First-principles data

Compound  Space group  Case  Functional  Remark  Result
ordered Ga0.25Al0.75P  P-43m, No. 215  interstitial Pd, an ordered alloy  HSE06  a lower state may be missing; a further charge may be stable; a charge may not be stable; this method missed its lab check  upper limit of the stable charge-state range 1 e; q_min (lowest stable charge state) 0.00 e
bilayer of H-MoSTe (Te-Mo-S from the bottom) on H-MoSTe (S-Mo-Te from the bottom) in AbA CbC stacking  -  sites lettered from the bottom, anions in capitals  r2SCAN+rVV10  not checked against measurements  energy relative to AbA BaB stacking 40.69 meV per unit cell; interlayer gap Δz between the interfacial atomic planes 3.897 Å; interlayer shear mode of rigid layers 6.6 cm⁻¹; rigid-layer LBM frequency 25.1 cm⁻¹
normal spinel magnesium aluminum oxide  -  Al-site Bi  r2SCAN with HSE06 band edges  such peaks were too low in GaN  luminescence peak if a centre of charge +1 captures an electron radiatively 3.39 eV
clean m-ZrO2 (001) surface  -  etch step *Zr + *OH + HCl(g) → *Zr-Cl + H2O(g) (HCl turning OH into H2O; once the site has reacted with 1 HCl), 1.07 nm² cell  r2SCAN+rVV10  the reference surface relaxed to a lower form; the surface is metastable, as it has a lower form  r(Zr–Cl) (newly formed bond, product) 3.06 Å
θ-aluminium oxide  -  complex formed by an Al vacancy and Al-site Mg, charge -1, spin 3/2, on the Al site with 4 O at a mean 1.77 Å and the Al site with 6 O at a mean 1.93 Å, about Cs symmetry, nucleus: Al with 6 O at 1.85 to 1.95 Å, part of the defect, 3.6 Å from the atom with the most spin  DD-PBE0 on HSE06 geometries  the ground state is unsure; the isotropic part lacks core polarization  ²⁷Al Fermi contact coupling A_iso -3.63 MHz; axial part b of the aluminum-27 hyperfine interaction (A∥ = A_iso + 2b) -0.26 MHz
MoI4 adsorbed on Si-terminated tetragonal MoSi2(112) precovered with 8.1 Cl per nm²  -  1.24 nm² cell  rev-vdW-DF2  the surface itself rearranges; it may split as it lands; the layer has a lower arrangement that the search missed; may include a further rebuilding of the surface  net Bader charge of the adsorbate 0.18 e; work function change upon adsorption, ΔΦ -0.50 eV; top harmonic vibrational frequency of the adsorbed species 261 cm⁻¹
RhCl3 adsorbed on Al/Rh-terminated RhAl(110) precovered with 11.9 H per nm²  -  1.01 nm² cell  rev-vdW-DF2  it may split as it lands  nearest surface Al distance from adsorbate Rh 2.48 Å; minimum Rh-Rh bond length between adsorbate and surface 2.77 Å; nearest surface Al distance from adsorbate Cl 2.36 Å; longest rhodium-chlorine bond length in the adsorbate 2.60 Å
amorphous Ga-Zn oxide (Ga:Zn = 1:1)  -  Ga atom (bonded to 4 O; 3.98 Å from the defect) at interstitial H (charge -1; as H on metal; nearest metals Ga at 1.5 Å, Zn at 2.1 Å, Ga at 2.7 Å, Zn at 2.9 Å and Ga at 3.1 Å)  r²SCAN  such values missed their lab check; a learned potential made the glass; usually not the lowest form at this charge  NQCC C_Q for Ga-71 10.6 MHz; EFG asymmetry parameter η 0.69